compound; space group; theory; remark; limiting barrier from InP by HSE06 at the most stable face [eV]
orthorhombic bismuth metasilicate(310) slab; Cmc21; band alignment (HSE06, as a correction to r²SCAN); about 0.6 eV less on a face of like energy; 0.95